formula; theory; remark; result
SiGe (Ge content 56.25%)/SiSn (Sn content 3.125%) heterojunction, strained to Si (001); HSE06+SOC; -; "electron barrier from the first layer into the second -0.209 eV; hole barrier from the first layer into the second 0.446 eV; theoretical first layer's gap 0.733 eV; theoretical second layer's gap 0.971 eV"
ZnCdS (Zn content 56.25%)/ZnSe heterojunction, strained to GaAs (001); HSE06+SOC; -; "electron barrier from the first layer into the second 0.299 eV; hole barrier from the first layer into the second -0.577 eV; theoretical first layer's gap 2.596 eV; theoretical second layer's gap 2.318 eV"
InAlSb (In content 25%)/AlSb heterojunction, strained to In0.25Al0.75Sb (001); HSE06+SOC; -; "electron barrier from the first layer into the second -0.115 eV; hole barrier from the first layer into the second 0.068 eV; theoretical first layer's gap 1.417 eV; theoretical second layer's gap 1.371 eV"
Hg0.5Zn0.0625Mg0.4375S0.4375Te0.5625/Zn0.5Cd0.5Se0.375Te0.625 heterojunction, strained to GaSb (110); HSE06+SOC; -; "electron barrier from the first layer into the second 0.414 eV; hole barrier from the first layer into the second -0.125 eV; theoretical first layer's gap 1.137 eV; theoretical second layer's gap 1.425 eV"
GaSb/In0.1875Al0.8125As0.5Sb0.5 heterojunction, strained to GaSb (001); HSE06+SOC; -; "electron barrier from the first layer into the second 0.217 eV; hole barrier from the first layer into the second 0.594 eV; theoretical first layer's gap 0.589 eV; theoretical second layer's gap 1.400 eV"
β-(Al0.125Ga0.875)2O3/β-Al0.25In0.25Ga1.5O3 heterojunction, strained to β-Ga2O3 (001); a dielectric-dependent hybrid+SOC; -; "electron barrier from the first layer into the second -0.195 eV; theoretical first layer's gap 5.231 eV; theoretical second layer's gap 5.036 eV"
InP/In0.375Al0.1875Ga0.4375As heterojunction, strained to InP (001); HSE06+SOC; -; "electron barrier from the first layer into the second -0.063 eV; hole barrier from the first layer into the second -0.395 eV; theoretical first layer's gap 1.384 eV; theoretical second layer's gap 0.926 eV"
GaAsSb (Sb content 50%)/InAlAs (In content 56.25%) heterojunction, strained to InP (001); HSE06+SOC; -; "electron barrier from the first layer into the second -0.062 eV; hole barrier from the first layer into the second 0.614 eV; theoretical first layer's gap 0.741 eV; theoretical second layer's gap 1.293 eV"
Zn0.625Mg0.375Se0.4375Te0.5625/ZnMgTe (Zn content 81.25%) heterojunction, strained to GaSb (001); HSE06+SOC; -; "electron barrier from the first layer into the second 0.333 eV; hole barrier from the first layer into the second -0.388 eV; theoretical first layer's gap 2.133 eV; theoretical second layer's gap 2.077 eV"
YScO3/K0.5Na0.5NbO3 heterojunction, strained to SrTiO3 (001); a dielectric-dependent hybrid+SOC; this method failed a lab check: barrier for electrons; electron barrier from the first layer into the second -3.682 eV
AlAs0.875Sb0.125/GaAs0.875Sb0.125 on GaAs(110); HSE06+SOC; -; "electron barrier from the first layer into the second -0.030 eV; hole barrier from the first layer into the second -0.496 eV; theoretical first layer's gap 1.599 eV; theoretical second layer's gap 1.073 eV"
Cd0.5Mg0.5S0.6875Te0.3125/MgSTe (Te content 37.5%) heterojunction, strained to CdS0.125Se0.875 (001); HSE06+SOC; -; "electron barrier from the first layer into the second 0.789 eV; hole barrier from the first layer into the second 0.113 eV; theoretical first layer's gap 1.976 eV; theoretical second layer's gap 2.877 eV"
Hg0.5Mg0.5S0.0625Se0.9375/ZnTe heterojunction, strained to GaSb (001); HSE06+SOC; -; "electron barrier from the first layer into the second 1.425 eV; hole barrier from the first layer into the second -0.832 eV; theoretical first layer's gap 1.366 eV; theoretical second layer's gap 1.959 eV"
AlGaAs (Al content 37.5%)/GaAsP (P content 56.25%) heterojunction, strained to GaAs0.4375P0.5625 (001); HSE06+SOC; -; "electron barrier from the first layer into the second 0.139 eV; hole barrier from the first layer into the second 0.141 eV; theoretical first layer's gap 1.742 eV; theoretical second layer's gap 2.023 eV"
In0.1875Ga0.8125As0.75Sb0.25/CdS heterojunction, strained to InP (110); HSE06+SOC; this method failed a lab check: barrier for electrons; electron barrier from the first layer into the second -0.137 eV
In0.3125Al0.5Ga0.1875As/InAlAs (In content 62.5%) heterojunction, strained to InP (110); HSE06+SOC; -; "electron barrier from the first layer into the second -0.105 eV; hole barrier from the first layer into the second -0.055 eV; theoretical first layer's gap 1.322 eV; theoretical second layer's gap 1.162 eV"